DFT results

Calculations on the reaction Si-N + H2O → Si-OH + H-N of one molecule with one Si-N bond in a-SiOCN containing 11 at.% H (Si₄₀O₄₀N₁₈C₁₀H₁₄ cell) (at one 1.68 Å bond picked for a low transition state, with the attacked Si bonded to 3 O and 1 N, and the leaving N to 1 H and 2 Si at angles of 118° and 125° to the bond, before the molecule comes) with r2SCAN+rVV10 (remark: the glass is a bond-switching model) yield a Bader charge on Si at the site of attack of 3.22 e and a q_Bader(leaving N) of -1.98 e. Calculations on a Cl atom (in Cl4Mo; bonded to Mo, and to Ru of the surface; one of 2 alike) of the adsorbed product of the step MoCl5 → MoCl4* + Cl* on uncovered (0001) face of ruthenium (areal coverage of 0.99 per square nanometer) with r2SCAN ΔSCF on r2SCAN+rVV10 geometries (remark: its lab check passed, but had no case like this; the product may have lower forms) yield a Cl 2p3/2 binding energy (referenced to the Fermi level, calibrated to one measured line) of 198.54 eV. With rev-vdW-DF2, we obtain for the reaction WH2Cp2* → WH2(Cp)* + (Cp)* on W(110) (remark: this method puts whole depositions too far uphill) a ΔE_r (each adsorbed species calculated separately) of -0.29 eV. With hybrid DFT (HSE06), we obtain for the P_Si–Mg_Si pair in alpha-quartz SiO₂ (space group P3₂21) (charge 0, spin 1/2, about C1 symmetry, nucleus: P with 4 O at 1.48 to 1.55 Å, part of the defect, 4.16 Å from the atom with the most spin) (remark: HSE06, which gave the structure, may spread the hole too far; the isotropic part lacks core polarization) a smallest-magnitude principal value of the ³¹P hyperfine tensor of -0.45 MHz, a ³¹P principal hyperfine coupling constant (intermediate in magnitude) of 0.61 MHz and a ³¹P HFC A_zz (principal value of largest magnitude) of -0.63 MHz. Calculations on CH₃OH* → CH₃O* + H* on the Si-terminated Mo₃Si(110) surface with harmonic transition-state theory on r2SCAN+rVV10//rev-vdW-DF2 (remark: the same calculation in rev-vdW-DF2 missed its lab check on barriers) yield a log10 k_fwd (s⁻¹) at 200 °C of 5.6, a log10 k_fwd (s⁻¹) at 300 °C of 6.9, a log10 k_fwd (s⁻¹) at 400 °C of 7.8, a log10 of the reverse rate constant in s⁻¹ at 300 °C, per site at unit coverages of 3.2 and a common logarithm of the reaction probability per molecule striking the surface from the gas at 300 °C of -2.7. With DFT (r2SCAN), we obtain for Cl substituting for Si at the coincidence interface of Si-terminated CoSi2(111) with N-terminated wurtzite AlN(000-1) (substitution at the most open Si site, coverage one solute per 1.10 nm², 9 and 13 surface cells matched, relative rotation 13.9°, AlN strained 0.7% and 0.7%) (remark: not checked against measurements; an idealized interface, with no sites tried inside the AlN; may not be fully relaxed) a segregation energy relative to a substitutional site in bulk CoSi₂ (negative = favorable segregation) of -1.32 eV. Calculations on Sn-doped polar orthorhombic ZrO₂ (Pca2₁) with Sn on 25% of cation sites (mechanically free, single Zr₂₄Sn₈O₆₄ SQS, monodomain, long axis as 1, polarization as 3, sign of P taken from the fluorite reference) with DFT (LDA) (remark: not checked against measurements; uncertain, as one strain is very soft) yield a d33 piezoelectric coefficient of -5.8 pm/V, a d31 piezoelectric coefficient of -11.2 pm/V, a d32 piezoelectric coefficient of -1.4 pm/V, a d15 piezoelectric coefficient of -7.2 pm/V and a d24 piezoelectric coefficient of 4.5 pm/V. With r2SCAN+rVV10, we obtain for the reaction SiCl2(g) → SiCl2* (addition to dangling bonds; the Si atom bridges the two sites) at the two atoms of one dimer (bare Ge and bare Ge) on otherwise Cl-passivated Ge(001)-2×1 surface (slab model with a 2.56 nm² lateral cell) (remark: not checked against measurements) an E(product) − E(separated reactants) of -2.21 eV. With HISS, we obtain for an O vacancy with added 2 H near the interface of amorphous HfO2 on amorphous InGaZn4O7 (5.4 Å into the amorphous HfO2 from interface 1) (remark: one site in one model; one charge is only metastable; the passivant doesn't stay bonded at the defect; the defect moves or rebonds away from this site; the same calculation in HSE06 missed its lab check) an ε(+4/+2) − E_VBM, a-InGaZn₄O₇ of 3.57 eV. With r2SCAN-D4//ωB97X-D3(BJ), we obtain for F⁻ formation from gaseous BF(NH₂) by electron-induced ion-pair dissociation, leaving B(NH₂)⁺ (remark: not checked against measurements) a thermodynamic threshold energy at 0 K of 11.28 eV. Calculations on gaseous [CuH]2 (name: copper monohydride dimer) with ωB97X-D3(BJ) yield an ω_harm (mode 1 of 6, numbered by increasing wavenumber) of 181 cm⁻¹, an ω_harm (mode 2 of 6, numbered by increasing wavenumber) of 365 cm⁻¹, an ω_harm (mode 3 of 6, numbered by increasing wavenumber) of 573 cm⁻¹, an ω_harm (mode 4 of 6, numbered by increasing wavenumber) of 1186 cm⁻¹, an ω_harm (mode 5 of 6, numbered by increasing wavenumber) of 1538 cm⁻¹ and an ω_harm (mode 6 of 6, numbered by increasing wavenumber) of 1824 cm⁻¹. Calculations on gaseous tfac (name: the neutral radical of the trifluoroacetylacetonato ligand) with ωB97M-V without VV10//ωB97X-D3(BJ) yield a magnitude of the dipole moment of 0.63 D. Calculations on one In atom on suspended single-layer 1H-MoS₂ with one O substituting for S on the upper side with rev-vdW-DF2 on r2SCAN+rVV10 geometries (remark: the same calculation in r2SCAN+rVV10 missed its lab check) yield an E_ads at the most favorable site, referenced to the isolated atom, positive for binding of 1.67 eV, an energy at the penetration transition state, referenced to the free atom of 5.33 eV, an energy at the most stable site relative to an adatom on the pristine sheet of -0.40 eV and an E_TS for penetration vs. adatom on the pristine sheet of 6.60 eV. Calculations on an O vacancy with added 2 H near the interface of amorphous SiO2 on amorphous InGaZnO4 (model 2) (1.3 Å into the amorphous InGaZnO4 from interface 2) with DFT (r2SCAN) (remark: one site in one model; a lower structure may be missing; the passivant doesn't stay bonded at the defect; an unsure charge correction; not checked against measurements) yield an E_bind(2 H) referenced to free atoms, positive for binding, at E_F = E_V of a-InGaZnO₄ of 8.60 eV and a passivation energy gain relative to 2 free H atoms (positive = bound), for a midgap Fermi level in a-InGaZnO₄ of 7.09 eV. With harmonic transition-state theory on rev-vdW-DF2, we obtain for the reaction TaCl* + H* → Ta* + HCl* on Si-terminated TaSi₂(101̄2) (remark: this method missed its lab check on barriers) a log₁₀(k_1/s⁻¹), forward step, per site with θ = 1 for each adsorbed reactant, T = 200 °C of -18.3, a log₁₀(k_1/s⁻¹), forward step, per site with θ = 1 for each adsorbed reactant, T = 300 °C of -12.8, a log₁₀(k_1/s⁻¹), forward step, per site with θ = 1 for each adsorbed reactant, T = 400 °C of -9.0 and a log10 of the reverse rate constant in s⁻¹ at 300 °C, per site at unit coverages of 9.8. Calculations on atomic Si adsorbed on Si-terminated CoSi2(111) precovered with 16.1 Si per nm² (1.12 nm² cell) with rev-vdW-DF2 yield a shortest adsorbate-surface Si-Si bond length of 2.51 Å.